Relaxed structures from a DFT study of these cases:
- tris(methylcyclopentadienyl)yttrium adsorbed on a full inhibitor layer of butanethiol (bound by BuSH + OH* → C4H9S* + H2O; 3.3 per nm²) on amorphous HfO2 with 6.7 OH per nm²
- the reaction [C4H9S]* + Y(MeCp)3 → MeCp* + [C4H9S]Y(MeCp)2 (Y(MeCp)3 = tris(methylcyclopentadienyl)yttrium) at a full inhibitor layer of butanethiol (bound by BuSH + OH* → C4H9S* + H2O; 3.3 per nm²) on amorphous HfO2 with 6.7 OH per nm²
- the reaction O-H* + Y(MeCp)3 → O-Y(MeCp)2* + MeCpH (Y(MeCp)3 = tris(methylcyclopentadienyl)yttrium) at a full inhibitor layer of butanethiol (bound by BuSH + OH* → C4H9S* + H2O; 3.3 per nm²) on amorphous HfO2 with 6.7 OH per nm²
- tris(methylcyclopentadienyl)yttrium adsorbed on a full inhibitor layer of butanethiol (bound by BuSH + OH* → C4H9S* + H2O; 3.3 per nm²), less one molecule per cell, on amorphous HfO2 with 6.7 OH per nm²
- the reaction O-H* + Y(MeCp)3 → O-Y(MeCp)2* + MeCpH (Y(MeCp)3 = tris(methylcyclopentadienyl)yttrium) at a full inhibitor layer of butanethiol (bound by BuSH + OH* → C4H9S* + H2O; 3.3 per nm²), less one molecule per cell, on amorphous HfO2 with 6.7 OH per nm²
- the reaction [C4H9S]* + Y(MeCp)3 → MeCp* + [C4H9S]Y(MeCp)2 (Y(MeCp)3 = tris(methylcyclopentadienyl)yttrium) at a full inhibitor layer of butanethiol (bound by BuSH + OH* → C4H9S* + H2O; 3.3 per nm²), less one molecule per cell, on amorphous HfO2 with 6.7 OH per nm²

They can include metastable forms and reference structures, such as a clean host or a free molecule. Learned potentials proposed many of the starting structures, and made any amorphous part.

A slab (C30H59Hf28O60S3Y), relaxed in r2SCAN+rVV10 with the first 49 atoms held:
181
Lattice="11.0452 0 0 -0.3012 10.8186 0 0 0 32.5" pbc="T T F"
H 3.936 6.808 6
O 4.147 7.473 6.655
H 0.503 1.544 7.021
H 2.618 3.776 7.005
O 1.034 0.885 7.479
O 1.971 3.436 7.627
H 6.892 8.544 7.691
O 1.544 9.102 7.869
O 9.528 8.735 8.066
Hf 3.057 7.979 8.209
H 4.377 10.627 8.22
O 2.018 6.307 8.3
O 4.565 9.685 8.312
O 6.901 8.257 8.61
Hf -0.088 9.996 8.559
O 10.165 4.413 8.75
Hf 2.333 1.742 8.914
O 4.261 1.958 8.916
Hf 1.026 4.792 8.981
H 6.879 6.044 8.958
O 9.872 0.572 9.287
O 6.962 5.309 9.578
O 7.571 2.533 9.751
Hf 8.725 8.243 9.782
O 1.72 0.124 9.932
Hf 5.617 9.168 10.042
O 1.548 3.061 10.13
Hf 8.717 4.309 10.109
O 3.958 7.954 10.117
Hf 5.618 2.347 10.356
O 9.403 6.454 10.389
O 10.53 9.066 10.431
O 5.564 0.263 10.567
Hf 8.797 1.012 10.78
O 7.66 9.826 10.836
O 0.983 5.385 10.872
O 5.046 4.194 10.951
O 6.887 7.56 10.973
O 9.74 2.813 11.216
Hf 6.206 5.764 11.69
O 1.466 8.172 11.661
Hf 0.733 10.249 11.7
Hf -0.152 6.857 11.828
Hf 0.517 3.438 11.92
O 7.726 4.499 11.956
O 4.279 2.079 12.061
O 6.846 1.814 12.203
Hf 3.387 7.977 12.179
O 5.192 9.052 12.168
O 9.972 0.191 12.258
O 1.01 1.501 12.363
O 4.177 6.15 12.36
O 10.278 5.033 12.606
O 2.8 10.182 12.593
Hf 5.141 0.319 12.682
Hf 7.376 8.713 12.737
Hf 4.024 3.962 12.8
O 9.394 8.12 12.797
O 2.04 4.143 13.186
O 6.819 6.87 13.4
O 6.664 10.447 13.544
Hf 7.381 3.181 13.596
O 5.776 4.388 13.606
O 0.425 9.898 13.709
O 0.392 6.849 13.906
Hf 10.775 1.071 13.994
O -0.026 3.144 14.243
O 8.835 1.783 14.288
O 3.039 8.063 14.266
O 3.784 2.792 14.54
O 4.41 0.162 14.637
Hf 10.268 5.129 14.59
Hf 10.134 8.606 14.741
Hf 2.225 10.08 14.737
O 8.267 4.741 14.822
O 7.892 8.707 14.921
O 6.451 1.909 15.013
O 1.559 1.158 15.077
Hf 1.921 3.328 15.135
Hf 7.885 0.236 15.169
H 4.858 7.477 15.158
Hf 7.492 6.662 15.278
Hf 1.887 6.817 15.41
O 9.579 10.528 15.354
O 3.27 5.208 15.466
O 9.512 6.832 15.598
O 0.801 5.029 15.849
O 5.449 7.055 15.809
O 0.915 8.605 15.818
Hf 4.642 1.708 15.981
H 6.309 3.587 16.738
O 5.347 3.628 16.775
H 9.576 2.55 16.855
O 2.909 2.726 16.938
Hf 4.531 5.533 16.957
H 8.029 3.939 17.102
O 3 7.121 17.162
S 3.14 10.417 17.246
H 1.154 0.267 17.397
S 6.73 0.614 17.396
H 3.163 8.04 17.444
H 0.136 2.937 17.484
H 2.428 2.198 17.583
C 10.241 2.423 17.717
H 10.441 1.355 17.807
S 7.054 6.022 17.764
C 7.868 4.412 18.076
H 10.102 9.934 18.136
C 1.568 10.727 18.139
H 1.217 8.619 18.154
H 9.933 5.028 18.282
H 6.661 9.266 18.437
H 7.153 3.813 18.637
H 10.169 7.482 18.559
C 9.183 4.444 18.826
C 1.032 9.468 18.812
C 6.371 10.255 18.802
H 2.032 0.702 18.877
O 3.885 5.277 18.863
H 5.323 2.728 19.02
C 9.646 2.995 18.995
H 3.131 5.879 18.951
C 10.573 9.546 19.049
H 1.735 3.551 19.056
H 5.325 10.215 19.11
H 8.791 2.387 19.305
C 9.971 8.187 19.372
H 8.889 8.244 19.496
H 8.301 10.794 19.524
H 1.068 6.079 19.649
H 1.567 9.282 19.75
H 10.383 2.939 19.796
H 9.055 4.923 19.8
H 10.352 10.268 19.843
C 7.286 10.73 19.92
C 1.529 3.926 20.047
C 5.267 2.708 20.098
H 5.378 7.4 20.058
H 7.293 0.924 20.215
H 10.389 7.767 20.288
C 1.212 5.275 20.362
H 3.568 1.331 20.458
H 6.934 4.05 20.731
H 7.231 8.77 20.823
C 4.33 1.986 20.857
H 7.656 6.264 20.949
C 6.105 3.412 20.993
C 5.023 7.1 21.035
H 2.897 7.773 21.026
C 7.248 9.815 21.146
C 1.54 3.195 21.246
Y 3.785 4.678 21.204
H 1.721 2.138 21.349
C 3.716 7.294 21.543
H 5.116 10.011 21.53
H 8.18 9.943 21.706
C 1.018 5.373 21.755
C 7.289 6.269 21.978
C 5.81 6.479 22.025
C 6.065 10.088 22.064
C 4.552 2.253 22.23
H 0.949 7.493 22.192
C 5.661 3.129 22.305
C 1.274 4.095 22.305
H 10.458 6.648 22.353
H 6.433 0.279 22.476
H 7.598 5.339 22.46
C 0.493 6.551 22.506
H 7.805 7.085 22.497
C 3.686 6.764 22.852
H 6.028 9.369 22.885
C 4.968 6.243 23.137
H 2.795 1.439 23.181
H 6.102 3.497 23.22
C 3.851 1.621 23.389
H 1.19 3.837 23.352
H 2.847 6.766 23.528
H 4.3 0.654 23.635
H 0.651 6.44 23.58
H 5.273 5.794 24.072
H 3.912 2.247 24.282

A slab (C30H59Hf28O60S3Y), relaxed in r2SCAN+rVV10 with the first 49 atoms held:
181
Lattice="11.0452 0 0 -0.3012 10.8186 0 0 0 32.5" pbc="T T F"
H 3.936 6.808 6
O 4.147 7.473 6.655
H 0.503 1.544 7.021
H 2.618 3.776 7.005
O 1.034 0.885 7.479
O 1.971 3.436 7.627
H 6.892 8.544 7.691
O 1.544 9.102 7.869
O 9.528 8.735 8.066
Hf 3.057 7.979 8.209
H 4.377 10.627 8.22
O 2.018 6.307 8.3
O 4.565 9.685 8.312
O 6.901 8.257 8.61
Hf -0.088 9.996 8.559
O 10.165 4.413 8.75
Hf 2.333 1.742 8.914
O 4.261 1.958 8.916
Hf 1.026 4.792 8.981
H 6.879 6.044 8.958
O 9.872 0.572 9.287
O 6.962 5.309 9.578
O 7.571 2.533 9.751
Hf 8.725 8.243 9.782
O 1.72 0.124 9.932
Hf 5.617 9.168 10.042
O 1.548 3.061 10.13
Hf 8.717 4.309 10.109
O 3.958 7.954 10.117
Hf 5.618 2.347 10.356
O 9.403 6.454 10.389
O 10.53 9.066 10.431
O 5.564 0.263 10.567
Hf 8.797 1.012 10.78
O 7.66 9.826 10.836
O 0.983 5.385 10.872
O 5.046 4.194 10.951
O 6.887 7.56 10.973
O 9.74 2.813 11.216
Hf 6.206 5.764 11.69
O 1.466 8.172 11.661
Hf 0.733 10.249 11.7
Hf -0.152 6.857 11.828
Hf 0.517 3.438 11.92
O 7.726 4.499 11.956
O 4.279 2.079 12.061
O 6.846 1.814 12.203
Hf 3.387 7.977 12.179
O 5.192 9.052 12.168
O 9.969 0.191 12.262
O 1.007 1.502 12.364
O 4.178 6.151 12.359
O 10.282 5.032 12.613
O 2.8 10.184 12.586
Hf 5.141 0.32 12.679
Hf 7.379 8.714 12.735
Hf 4.02 3.962 12.803
O 9.397 8.117 12.796
O 2.034 4.135 13.191
O 6.826 6.868 13.399
O 6.664 10.446 13.54
Hf 7.378 3.182 13.597
O 5.773 4.391 13.612
O 0.425 9.897 13.71
O 0.4 6.847 13.908
Hf 10.78 1.073 13.999
O 8.837 1.79 14.282
O -0.027 3.141 14.264
O 3.039 8.07 14.267
O 3.776 2.774 14.531
O 4.414 0.163 14.628
Hf 10.282 5.123 14.597
Hf 10.134 8.61 14.741
Hf 2.228 10.088 14.734
O 8.28 4.737 14.819
O 7.902 8.706 14.915
O 6.443 1.918 15.014
O 1.579 1.163 15.07
Hf 1.926 3.315 15.148
Hf 7.89 0.246 15.158
H 4.897 7.572 15.183
Hf 7.508 6.659 15.269
O 3.302 5.231 15.415
Hf 1.881 6.835 15.413
O 9.581 10.531 15.352
O 9.52 6.83 15.596
O 5.477 7.118 15.821
O 0.909 8.601 15.832
O 0.827 5.03 15.86
Hf 4.623 1.7 15.985
H 6.281 3.584 16.69
O 5.32 3.628 16.757
H 9.585 2.45 16.897
Hf 4.535 5.56 16.894
O 2.871 2.687 16.963
H 7.989 3.839 17.139
O 3.011 7.108 17.181
S 3.155 10.363 17.195
S 6.748 0.632 17.375
H 3.155 8.042 17.434
H 0.131 2.815 17.58
H 0.792 10.393 17.577
H 3.041 3.272 17.721
S 7.057 5.964 17.736
C 10.22 2.318 17.78
H 10.419 1.249 17.874
C 7.823 4.34 18.099
H 8.489 9.51 18.211
C 1.652 10.675 18.187
H 9.891 4.931 18.35
H 6.006 9.251 18.253
H 1.905 0.934 18.355
H 7.078 3.777 18.66
O 3.658 4.958 18.658
C 6.488 10.147 18.652
H 2.884 5.531 18.767
H 5.264 2.71 18.939
C 9.126 4.347 18.874
C 9.574 2.887 19.037
C 7.923 9.874 19.079
H 1.106 3.989 19.243
H 8.698 2.283 19.302
H 1.614 8.82 19.267
H 8.688 0.002 19.379
H 4.945 7.371 19.549
C 1.659 9.894 19.489
H 5.879 10.527 19.474
H 10.595 10.174 19.793
H 10.268 2.811 19.874
H 8.984 4.818 19.851
H 1.279 6.587 19.94
H 7.53 7.939 19.922
H 3.101 1.542 20
C 5.073 2.577 19.992
H 2.598 10.065 20.027
C 1.226 4.372 20.246
C 8.025 8.865 20.22
H 9.08 8.613 20.363
C 0.476 10.284 20.368
H 0.852 0.533 20.61
C 3.924 1.97 20.554
C 1.33 5.738 20.61
H 6.878 5.831 20.605
C 4.987 7.009 20.568
C 5.909 2.992 21.047
H 6.864 3.486 20.953
Y 3.776 4.644 21.098
C 6.003 6.193 21.123
C 1.283 3.605 21.423
H 0.255 8.401 21.418
H 1.213 2.53 21.477
H 3.172 7.904 21.465
C 7.438 9.364 21.534
H 6.359 9.514 21.467
C 4.063 7.307 21.581
C 0.392 9.462 21.645
H 7.892 10.314 21.833
C 4.049 1.997 21.96
C 1.451 5.795 22.013
H 1.307 9.561 22.235
C 5.261 2.664 22.26
H 7.606 8.638 22.332
H 10.598 9.775 22.271
C 1.446 4.479 22.527
C 5.717 5.994 22.49
H 1.533 6.689 22.612
H 2.171 1.174 22.66
C 4.491 6.653 22.762
C 3.218 1.256 22.955
H 3.598 0.233 23.064
H 7.243 4.583 23.065
H 5.66 2.801 23.255
C 6.628 5.374 23.499
H 4.011 6.706 23.731
H 3.256 1.719 23.943
H 7.314 6.127 23.902
C 1.511 4.112 23.979
H 1.061 3.135 24.16
H 6.077 4.955 24.343
H 2.536 4.071 24.364
H 0.971 4.845 24.583

A slab (C12H38Hf28O60S3), relaxed in r2SCAN+rVV10 with the first 49 atoms held:
141
Lattice="11.0452 0 0 -0.3012 10.8186 0 0 0 30" pbc="T T F"
H 3.936 6.808 6
O 4.147 7.473 6.655
H 0.503 1.544 7.021
H 2.618 3.776 7.005
O 1.034 0.885 7.479
O 1.971 3.436 7.627
H 6.892 8.544 7.691
O 1.544 9.102 7.87
O 9.528 8.735 8.066
Hf 3.057 7.979 8.209
H 4.377 10.627 8.22
O 2.018 6.307 8.3
O 4.565 9.685 8.312
O 6.901 8.257 8.61
Hf -0.088 9.996 8.559
O 10.165 4.413 8.75
Hf 2.333 1.742 8.914
O 4.261 1.958 8.916
Hf 1.026 4.792 8.981
H 6.879 6.044 8.958
O 9.872 0.572 9.287
O 6.962 5.309 9.578
O 7.571 2.533 9.751
Hf 8.725 8.243 9.782
O 1.72 0.124 9.932
Hf 5.617 9.168 10.042
O 1.548 3.061 10.13
Hf 8.717 4.309 10.109
O 3.958 7.954 10.117
Hf 5.618 2.347 10.356
O 9.403 6.454 10.389
O 10.53 9.066 10.431
O 5.564 0.263 10.567
Hf 8.797 1.012 10.78
O 7.66 9.826 10.836
O 0.983 5.385 10.872
O 5.046 4.194 10.951
O 6.887 7.56 10.973
O 9.74 2.813 11.216
Hf 6.206 5.764 11.69
O 1.466 8.172 11.661
Hf 0.733 10.249 11.7
Hf -0.152 6.857 11.828
Hf 0.517 3.438 11.92
O 7.726 4.499 11.956
O 4.279 2.079 12.061
O 6.846 1.814 12.203
Hf 3.387 7.977 12.179
O 5.192 9.052 12.168
O 9.968 0.19 12.262
O 1.007 1.5 12.362
O 4.181 6.152 12.359
O 10.28 5.033 12.615
O 2.8 10.185 12.588
Hf 5.137 0.319 12.679
Hf 7.38 8.714 12.735
Hf 4.022 3.964 12.803
O 9.397 8.118 12.798
O 2.036 4.128 13.181
O 6.829 6.867 13.399
O 6.666 10.447 13.536
Hf 7.383 3.183 13.594
O 5.777 4.389 13.613
O 0.425 9.894 13.711
O 0.394 6.851 13.912
Hf 10.781 1.072 13.997
O 8.841 1.791 14.282
O -0.026 3.142 14.266
O 3.032 8.07 14.264
O 3.785 2.766 14.522
O 4.422 0.156 14.633
Hf 10.278 5.125 14.598
Hf 10.135 8.607 14.745
Hf 2.228 10.088 14.734
O 8.275 4.736 14.834
O 7.896 8.706 14.919
O 6.459 1.918 15.027
O 1.579 1.161 15.065
Hf 1.933 3.315 15.142
Hf 7.888 0.249 15.152
H 4.89 7.541 15.171
Hf 7.495 6.661 15.274
O 3.294 5.219 15.384
Hf 1.885 6.832 15.417
O 9.58 10.533 15.354
O 9.513 6.83 15.607
O 5.468 7.094 15.815
O 0.909 8.603 15.838
O 0.824 5.033 15.856
Hf 4.626 1.708 15.987
H 6.312 3.578 16.624
O 5.361 3.6 16.772
O 2.884 2.683 16.942
Hf 4.507 5.516 16.897
O 3.026 7.109 17.171
S 3.164 10.377 17.196
H 9.513 2.337 17.333
H 8.044 3.889 17.277
S 6.768 0.589 17.4
H 0.046 3.144 17.401
H 3.196 8.045 17.392
H 0.81 10.562 17.608
H 3.045 3.313 17.678
S 7.009 6 17.762
C 10.359 2.577 17.983
H 5.976 9.143 18.08
H 8.415 9.185 18.122
C 7.901 4.462 18.197
H 9.886 5.297 18.181
C 1.696 10.715 18.229
H 10.821 1.631 18.267
H 2.044 0.952 18.501
O 3.591 4.803 18.524
C 6.475 9.99 18.554
H 7.246 3.889 18.856
C 9.249 4.71 18.853
H 2.919 5.318 18.975
C 7.896 9.639 18.975
H 1.602 8.771 19.134
C 9.935 3.385 19.203
H 8.437 10.563 19.211
H 5.867 10.303 19.404
C 1.656 9.819 19.454
H 9.261 2.787 19.827
H 10.816 3.595 19.818
H 9.103 5.309 19.756
H 10.588 10.026 19.776
H 7.289 7.844 20.002
H 2.588 9.928 20.02
C 7.947 8.699 20.181
H 8.959 8.289 20.257
C 0.466 10.135 20.354
H 0.814 0.367 20.664
H 0.342 8.184 21.293
C 7.582 9.384 21.492
H 6.558 9.762 21.484
C 0.415 9.236 21.583
H 8.244 10.233 21.685
H 1.318 9.349 22.187
H 10.602 9.467 22.217
H 7.668 8.696 22.334

A slab (C12H38Hf28O60S3), relaxed in r2SCAN+rVV10 with the first 49 atoms held:
141
Lattice="11.0452 0 0 -0.3012 10.8186 0 0 0 30" pbc="T T F"
H 3.936 6.808 6
O 4.147 7.473 6.655
H 0.503 1.544 7.021
H 2.618 3.776 7.005
O 1.034 0.885 7.479
O 1.971 3.436 7.627
H 6.892 8.544 7.691
O 1.544 9.102 7.87
O 9.528 8.735 8.066
Hf 3.057 7.979 8.209
H 4.377 10.627 8.22
O 2.018 6.307 8.3
O 4.565 9.685 8.312
O 6.901 8.257 8.61
Hf -0.088 9.996 8.559
O 10.165 4.413 8.75
Hf 2.333 1.742 8.914
O 4.261 1.958 8.916
Hf 1.026 4.792 8.981
H 6.879 6.044 8.958
O 9.872 0.572 9.287
O 6.962 5.309 9.578
O 7.571 2.533 9.751
Hf 8.725 8.243 9.782
O 1.72 0.124 9.932
Hf 5.617 9.168 10.042
O 1.548 3.061 10.13
Hf 8.717 4.309 10.109
O 3.958 7.954 10.117
Hf 5.618 2.347 10.356
O 9.403 6.454 10.389
O 10.53 9.066 10.431
O 5.564 0.263 10.567
Hf 8.797 1.012 10.78
O 7.66 9.826 10.836
O 0.983 5.385 10.872
O 5.046 4.194 10.951
O 6.887 7.56 10.973
O 9.74 2.813 11.216
Hf 6.206 5.764 11.69
O 1.466 8.172 11.661
Hf 0.733 10.249 11.7
Hf -0.152 6.857 11.828
Hf 0.517 3.438 11.92
O 7.726 4.499 11.956
O 4.279 2.079 12.061
O 6.846 1.814 12.203
Hf 3.387 7.977 12.179
O 5.192 9.052 12.168
O 9.97 0.19 12.259
O 1.007 1.501 12.361
O 4.179 6.152 12.356
O 10.279 5.032 12.613
O 2.803 10.187 12.589
Hf 5.132 0.316 12.682
Hf 7.377 8.713 12.735
Hf 4.026 3.962 12.804
O 9.396 8.118 12.795
O 2.039 4.126 13.181
O 6.827 6.867 13.399
O 6.663 10.447 13.536
Hf 7.383 3.184 13.596
O 5.778 4.391 13.613
O 0.427 9.899 13.71
O 0.391 6.849 13.906
Hf 10.78 1.073 13.995
O 8.842 1.794 14.282
O -0.026 3.142 14.267
O 3.042 8.07 14.26
O 3.794 2.762 14.528
O 4.425 0.151 14.643
Hf 10.276 5.125 14.596
Hf 10.132 8.606 14.738
Hf 2.228 10.086 14.741
O 8.272 4.738 14.838
O 7.895 8.704 14.914
O 6.463 1.918 15.03
O 1.578 1.162 15.061
Hf 1.938 3.316 15.14
H 4.875 7.511 15.15
Hf 7.884 0.251 15.151
Hf 7.491 6.663 15.276
O 3.299 5.214 15.383
Hf 1.893 6.825 15.403
O 9.579 10.533 15.351
O 9.514 6.832 15.609
O 0.826 5.033 15.848
O 5.455 7.075 15.801
O 0.916 8.599 15.815
Hf 4.638 1.707 15.994
H 6.345 3.584 16.704
O 5.387 3.594 16.807
O 2.89 2.696 16.936
Hf 4.505 5.504 16.905
O 3.01 7.1 17.159
S 3.11 10.416 17.229
H 1.224 0.527 17.444
S 6.78 0.526 17.419
H 8.19 4.015 17.406
H 3.135 8.023 17.45
H 0.06 3.503 17.641
H 3.025 3.299 17.696
S 6.988 6.068 17.773
H 9.725 2.404 17.856
H 5.628 9.151 17.877
H 0.801 8.887 18.103
C 1.898 0.055 18.16
C 7.963 4.61 18.296
H 9.861 5.613 18.307
H 7.336 9.292 18.323
C 10.544 2.913 18.373
C 6.361 9.785 18.375
O 3.593 4.813 18.542
H 10.001 10.514 18.603
H 0.164 2.142 18.759
C 0.927 9.688 18.835
H 2.195 0.815 18.886
H 7.327 4.013 18.954
C 9.247 5.022 18.998
H 2.943 5.347 19.004
H 4.733 7.572 19.226
H 9.663 8.12 19.188
C 10.603 10.062 19.401
C 10.044 3.816 19.494
H 1.565 9.299 19.637
H 8.996 5.678 19.837
C 5.976 10.066 19.819
H 5.035 10.628 19.831
C 9.868 8.856 19.971
H 10.9 4.184 20.069
H 11.018 0.013 20.174
H 9.429 3.237 20.192
C 4.625 7.943 20.247
H 3.7 8.524 20.291
H 6.738 10.715 20.264
H 8.915 9.141 20.419
H 6.737 8.191 20.571
H 10.463 8.358 20.743
C 5.823 8.791 20.65
H 4.516 7.071 20.894
H 5.728 9.074 21.703

A slab (C12H38Hf28O60S3), relaxed in r2SCAN+rVV10 with the first 49 atoms held:
141
Lattice="11.0452 0 0 -0.3012 10.8186 0 0 0 30" pbc="T T F"
H 3.936 6.808 6
O 4.147 7.473 6.655
H 0.503 1.544 7.021
H 2.618 3.776 7.005
O 1.034 0.885 7.479
O 1.971 3.436 7.627
H 6.892 8.544 7.691
O 1.544 9.102 7.87
O 9.528 8.735 8.066
Hf 3.057 7.979 8.209
H 4.377 10.627 8.22
O 2.018 6.307 8.3
O 4.565 9.685 8.312
O 6.901 8.257 8.61
Hf -0.088 9.996 8.559
O 10.165 4.413 8.75
Hf 2.333 1.742 8.914
O 4.261 1.958 8.916
Hf 1.026 4.792 8.981
H 6.879 6.044 8.958
O 9.872 0.572 9.287
O 6.962 5.309 9.578
O 7.571 2.533 9.751
Hf 8.725 8.243 9.782
O 1.72 0.124 9.932
Hf 5.617 9.168 10.042
O 1.548 3.061 10.13
Hf 8.717 4.309 10.109
O 3.958 7.954 10.117
Hf 5.618 2.347 10.356
O 9.403 6.454 10.389
O 10.53 9.066 10.431
O 5.564 0.263 10.567
Hf 8.797 1.012 10.78
O 7.66 9.826 10.836
O 0.983 5.385 10.872
O 5.046 4.194 10.951
O 6.887 7.56 10.973
O 9.74 2.813 11.216
Hf 6.206 5.764 11.69
O 1.466 8.172 11.661
Hf 0.733 10.249 11.7
Hf -0.152 6.857 11.828
Hf 0.517 3.438 11.92
O 7.726 4.499 11.956
O 4.279 2.079 12.061
O 6.846 1.814 12.203
Hf 3.387 7.977 12.179
O 5.192 9.052 12.168
O 9.967 0.189 12.262
O 1.006 1.498 12.358
O 4.18 6.152 12.359
O 10.277 5.033 12.61
O 2.801 10.185 12.587
Hf 5.137 0.318 12.678
Hf 7.38 8.713 12.736
Hf 4.024 3.963 12.804
O 9.397 8.119 12.798
O 2.04 4.127 13.181
O 6.826 6.867 13.4
O 6.666 10.448 13.535
Hf 7.383 3.184 13.598
O 5.777 4.389 13.615
O 0.424 9.894 13.711
O 0.395 6.848 13.908
Hf 10.777 1.072 13.993
O 8.84 1.794 14.283
O -0.025 3.143 14.252
O 3.036 8.069 14.263
O 3.789 2.765 14.529
O 4.423 0.157 14.633
Hf 10.277 5.126 14.591
Hf 10.134 8.61 14.746
Hf 2.23 10.084 14.731
O 8.275 4.737 14.833
O 7.894 8.705 14.919
O 6.464 1.923 15.042
O 1.577 1.161 15.058
Hf 1.933 3.312 15.142
Hf 7.88 0.251 15.152
H 4.884 7.515 15.173
Hf 7.495 6.661 15.275
O 3.297 5.211 15.394
Hf 1.888 6.826 15.411
O 9.577 10.536 15.353
O 9.514 6.831 15.601
O 0.823 5.03 15.849
O 5.465 7.074 15.819
O 0.911 8.597 15.832
Hf 4.626 1.704 15.992
H 6.321 3.571 16.693
O 5.366 3.582 16.814
O 2.873 2.68 16.943
H 10.452 3.065 16.889
Hf 4.506 5.501 16.91
O 3.024 7.104 17.164
S 3.121 10.391 17.201
H 8.039 3.872 17.344
H 1.08 0.001 17.428
S 6.734 0.472 17.404
H 3.171 8.037 17.407
H 3.024 3.301 17.687
H 9.326 2.067 17.81
H 9.899 5.441 17.792
S 7.02 6.013 17.77
H 5.5 9.129 17.835
C 10.275 2.606 17.868
H 0.017 1.871 18.033
H 9.764 10.233 18.149
C 1.593 10.722 18.147
C 8.004 4.534 18.213
H 7.236 9.166 18.164
C 6.297 9.704 18.306
O 3.576 4.807 18.536
H 2.03 0.869 18.638
C 9.424 4.898 18.617
H 9.833 8.53 18.611
H 1.304 8.654 18.647
C 10.264 3.667 18.963
H 7.473 4.017 19.015
H 2.924 5.344 18.992
C 9.813 9.553 19.002
H 0.244 3.998 19.159
C 1.315 9.623 19.158
H 4.714 7.529 19.253
H 9.395 5.587 19.467
H 8.891 9.674 19.573
C 6.03 9.939 19.783
H 9.898 3.22 19.895
H 2.135 9.595 19.882
C -0.016 9.82 19.882
H 5.071 10.458 19.894
H 6.797 10.613 20.175
H 0.236 0.02 20.285
C 4.804 7.765 20.316
H 6.934 8.073 20.36
H 3.884 8.274 20.615
C 6.022 8.637 20.586
H -0.048 9.149 20.747
H 4.861 6.815 20.85
H 6.062 8.878 21.653
